Computed values

Ti4HgPbC2 in P-6m2, neutral Ti vacancy (site 1 of 2), 32-atom cell, from the pure elements | r2SCAN meta-GGA | formation energy 3.83 eV
1T-Sc$_2$CCl$_2$, 2D sheet, 2 monolayers | r2SCAN meta-GGA | ionization potential 6.13 eV
TaWTi$_6$C$_8$ in P2/m | GFN1-xTB (tight binding) | VRH shear modulus G 158.6 GPa | Young's modulus (Voigt–Reuss–Hill average) 400.1 GPa | maximum zone-centre vibrational frequency of the computational cell 648.5 1/cm | energy of mixing ΔE$_{mix}$ (reference states: WTi$_3$C$_4$ and TaTi$_3$C$_4$, both in space group R$\bar{3}$m) -61.79 meV atom⁻¹ | Voigt-Reuss-Hill Poisson ratio ν$_{VRH}$ 0.262 | longitudinal sound speed in the polycrystalline material 7.733 km s⁻¹
CuSnO2 in P4mm, sheet, 2 layers | vdW-DF2 (remark: doubtful) | average DOS within approximately ±0.2 eV of the Fermi level 0.307 states/eV per atom
YScInN$_3$ (010) surface in Imm2, 4.7 Å slab | DFT (PBE) | E$_{vac}$ − E$_{CBM}$ 2.50 eV
ordered In$_{0.5}$Ga$_{0.5}$N (11$\bar{2}$0) surface in P3m1, 10.1 Å slab | AM05 (remark: doubtful: it includes the strain energy of another functional's geometry) | γ$_{surf}$ 1.25 J m⁻²
Ba$_2$N in R$\bar{3}$m | r2SCAN+D3(BJ) | average DOS within approximately ±0.4 eV of the Fermi level 0.473 states/eV per atom
PdNiSi in P31m, Sb substituting for Si (next to 6 Ni and 3 Pd), 1 in 9 | PET-OMAD-S (machine-learned potential) | ΔE$_{sub}$ 2.11 eV